{"formula": "orthorhombic WMoGe₂Si₂", "sg": "Cmmm", "xc": "r²SCAN", "formation energy per atom [eV/atom]": -0.16}
{"formula": "monoclinic Ag₄Ca₂Ba₂AsP₃", "sg": "Cm", "xc": "GGA-PBEsol", "formation energy per atom [eV/atom]": -0.79}
{"formula": "V5Ni", "sg": "P2/m", "xc": "BEEF-vdW", "formation energy per atom [eV/atom]": -0.06}
{"formula": "Zn2ZrO4", "sg": "Imma", "xc": "GGA-PBEsol", "formation energy per atom [eV/atom]": -2.24}
{"formula": "tetragonal NiNbGe", "sg": "P4/nmm", "xc": "vdW-DF-cx", "remark": "doubtful: it includes the strain energy of another functional's geometry", "formation energy per atom [eV/atom]": -0.46}
{"formula": "Al4PAs2Sb", "sg": "P-4m2", "xc": "GGA-PBEsol", "formation energy per atom [eV/atom]": -0.36}
{"formula": "rhombohedral HgCd₄STe₄", "sg": "R3m", "xc": "r²SCAN", "formation energy per atom [eV/atom]": -0.51}
{"formula": "monoclinic AuRbClF₂", "sg": "C2/m", "xc": "PET-MAD-S 1.6 (machine-learned potential)", "remark": "doubtful: it relaxed to a cell whose proportions differ from the given one's by over 8%", "formation energy per atom [eV/atom]": -1.70}
{"formula": "rhombohedral Li₃RuLa₂", "sg": "R3̄m", "xc": "SCAN+rVV10", "remark": "doubtful: it includes the strain energy of another functional's geometry", "formation energy per atom [eV/atom]": -0.01}
{"formula": "monoclinic AlGaIn₅AsSb₆", "sg": "Cm", "xc": "PET-MAD-S 1.6 (machine-learned potential)", "formation energy per atom [eV/atom]": -0.25}
{"formula": "orthorhombic InZrSc₂", "sg": "Pmm2", "xc": "r2SCAN+SOC", "formation energy per atom [eV/atom]": -0.27}
{"formula": "orthorhombic Al₂InP₂As", "sg": "Imm2", "xc": "PET-OMAD-S (machine-learned potential)", "formation energy per atom [eV/atom]": -0.41}
{"formula": "tetragonal Ru₂MoMg", "sg": "P4/mmm", "xc": "MS-PBEl", "formation energy per atom [eV/atom]": -0.05}
{"formula": "ZnNS3", "sg": "C2/m", "xc": "rVV10", "formation energy per atom [eV/atom]": 0.07}
{"formula": "rhombohedral W₂VN₃", "sg": "R32", "xc": "WC", "formation energy per atom [eV/atom]": -0.72}
{"formula": "rhombohedral SbAlPAs", "sg": "R3m", "xc": "GGA-PBEsol", "formation energy per atom [eV/atom]": 0.00}